trigonal ZrNb2C3 (space group #164) by linear response in r²SCAN => electron-phonon coupling λ 0.82
trigonal Sc3SeS2 (space group #164) by linear response in r²SCAN => electron-phonon coupling λ 0.83
triclinic ordered Hf0.25Zr0.5Ti0.25Pt (space group #1) by linear response in PBEsol => electron-phonon coupling λ 0.31
orthorhombic Er2Ni2Si3 (space group #63) by linear response in r²SCAN => electron-phonon coupling λ 0.35